Calculated properties

r²SCAN on r²SCAN+rVV10 geometries gives a surface O atom (bonded to 2 Al; 1.2 Å below the surface's top heavy atom; one of 4 alike) of bare non-crystalline Al<sub>2</sub>O<sub>3</sub> (remark: one small patch, and a learned potential made the glass) a ground-state Bader charge of O of -1.62 e, an O Bader charge (core-hole state, incl. hole charge) of -0.88 e and a peak-to-peak variation of the initial-state oxygen 1s shift among like atoms of 0.75 eV.

r²SCAN on r²SCAN+rVV10 geometries gives a surface O atom (bonded to Si, and to Hf of the adsorbate; 0.3 Å below the adsorbate-free surface's top heavy atom) beside the adsorbed product of the step O-Hf(NEtMe)3* + H → O-Hf(NEtMe)2* + HNEtMe (earlier: Hf(NEtMe)4 binds at O-H and loses NEtMe as HNEtMe) on α-cristobalite SiO2(101) with 4.9 single silanols per nm² (coverage 0.61 per nm²) (remark: the product may have lower forms) a ground-state Bader charge of O of -1.50 e and an O Bader charge (core-hole state, incl. hole charge) of -0.86 e.

r2SCAN predicts that a Rh<sub>Hf</sub> center in m-hafnium oxide (in the q = -1 charge state) has a Bader charge of one O atom 5.3 Å from the defect center of -1.29 e and a Bader charge of one O atom 5.5 Å from the defect center of -1.30 e.

r2SCAN gives the Ge<sub>Zr</sub>–O<sub>i</sub> center in monoclinic zirconia [P2<sub>1</sub>/c] (-2 charge state, on the oxygen site with 3 zirconium neighbors between 2.05 and 2.16 Å) a Bader charge of one O atom 3.5 Å from the defect center of -1.28 e, a Bader charge of one O atom 3.6 Å from the defect center of -1.34 e, a Bader charge of one Zr atom 3.8 Å from the defect center of 2.66 e and a Bader charge of one O atom 4.0 Å from the defect center of -1.33 e.

r2SCAN predicts that the Al<sub>Zn</sub>–Mg<sub>Zn</sub> center in InGaZnO<sub>4</sub> (IGZO) [P2/m] (+1 charge state, Ga and Zn arranged in ordered rows) has a Bader charge of one O atom 3.3 Å from the defect center of -1.45 e, a Bader charge of one O atom 3.5 Å from the defect center (lower value of the 2 types at that distance) of -1.37 e, a Bader charge of one O atom 3.5 Å from the defect center (higher value of the 2 types at that distance) of -1.30 e, an average net Bader charge of 2 zinc atoms at a distance of 3.6 Å from the defect centre of 1.33 e, an average net Bader charge of 3 gallium atoms at a distance of 4.3 Å from the defect centre of 1.93 e and a Bader charge of one O atom 4.8 Å from the defect center of -1.30 e.

r2SCAN predicts that a P<sub>Si</sub> center in sinoite (disilicon dinitride oxide) (in the q = +1 charge state) has a Bader charge of one O atom 1.6 Å from the defect center of -1.60 e, an average net Bader charge of 3 nitrogen atoms at a distance of 1.6 Å from the defect centre of -2.23 e, an average net Bader charge of 2 silicon atoms at a distance of 2.9 Å from the defect centre of 3.13 e, an average net Bader charge of 4 silicon atoms at a distance of 3.0 Å from the defect centre of 3.13 e, a Bader charge of one Si atom 3.2 Å from the defect center of 3.12 e and an average net Bader charge of 2 nitrogen atoms at a distance of 3.2 Å from the defect centre of -2.31 e.